First-principles data

- Zr3S3Se2Te (R3, no. 146): HSE06+D3(BJ) (remark: without LO-TO splitting) top zone-centre optical mode 321 cm^-1
- MoSi2-type ZnTi2 (I4/mmm, no. 139): LDA+SOC (remark: without LO-TO splitting) top zone-centre optical mode 285 cm^-1
- GaCuAuMg (F-43m, no. 216): BLYP (remark: without LO-TO splitting) top zone-centre optical mode 210 cm^-1
- RhNb (P2/m, no. 10), at 3 GPa: r²SCAN (remark: without LO-TO splitting) top zone-centre optical mode 213 cm^-1
- L12 zirconium trialuminide: SevenNet-0 (machine-learned potential) (remark: without LO-TO splitting) top zone-centre optical mode 261 cm^-1
- ordered RuCuZn1.5Cd0.5 (Fmmm, no. 69), +2% equibiaxial strain in (001): r²SCAN (remark: without LO-TO splitting) top zone-centre optical mode 279 cm^-1
- Hg6Se5Te (P3m1, no. 156): GGA-PBEsol (remark: without LO-TO splitting) top zone-centre optical mode 174 cm^-1
- Zr3SSe5 (P3m1, no. 156), at 1 GPa: PET-OMAD-S+D3(BJ) (machine-learned potential) (remark: without LO-TO splitting) top zone-centre optical mode 332 cm^-1
- ordered LiIn0.5Ga0.5Se2 (I-4, no. 82), at 1.5 GPa: GGA-PBEsol (remark: without LO-TO splitting) top zone-centre optical mode 391 cm^-1
- MgK2GeSe4 (I-42m, no. 121), +3.6% equibiaxial strain in (110): GGA-PBEsol (remark: without LO-TO splitting) top zone-centre optical mode 286 cm^-1
- YLaSbO2 (I4mm, no. 107): MACE-MPA-0 (machine-learned potential) (remark: without LO-TO splitting) top zone-centre optical mode 473 cm^-1
- InGaY2N4 (R3m), +3.6% uniaxial strain along [11-20]: GGA-PBEsol (remark: without LO-TO splitting) top zone-centre optical mode 640 cm^-1
- K2InH5 (P4/mmm): LDA (remark: without LO-TO splitting) top zone-centre optical mode 1501 cm^-1
- ScNbMoGa (P4mm): HSE (remark: without LO-TO splitting) top zone-centre optical mode 281 cm^-1
- InScSb2S6 (R3m, no. 160), +1.5% equibiaxial strain in (0001): r2SCAN+rVV10 (remark: without LO-TO splitting) top zone-centre optical mode 324 cm^-1
- ordered Hf0.5Ti0.5SeTe (P2/m, no. 10): r2SCAN+D3(BJ) (remark: without LO-TO splitting) top zone-centre optical mode 252 cm^-1
- CdAgPdBa (R3m, no. 160): MACE-MPA-0 (machine-learned potential) (remark: without LO-TO splitting) top zone-centre optical mode 138 cm^-1
- HgPSeS2 (C2/m, no. 12): HSE06+D3 (remark: without LO-TO splitting) top zone-centre optical mode 593 cm^-1
- Mo2W3NbC3 (P3m1, no. 156): PET-MAD-S 1.6 (machine-learned potential) (remark: without LO-TO splitting) top zone-centre optical mode 618 cm^-1
- CuTaO3 (C2/m): r²SCAN (remark: without LO-TO splitting) top zone-centre optical mode 924 cm^-1
- ordered Cd0.25Hg0.5Zn0.25S (Cm, no. 8): r²SCAN (remark: without LO-TO splitting) top zone-centre optical mode 312 cm^-1
- VMgO3 (Cmcm, no. 63), -2% [001] uniaxial strain: PET-OMat-S+D3(BJ) (machine-learned potential) (remark: without LO-TO splitting) top zone-centre optical mode 966 cm^-1
- Be2PbZnTe4 (P3m1), on the lattice of Be2HgZnTe4: HISS+SOC (remark: without LO-TO splitting) top zone-centre optical mode 502 cm^-1
- MgAu4Sn (F-43m): MACE-MPA-0 (machine-learned potential) (remark: without LO-TO splitting) top zone-centre optical mode 192 cm^-1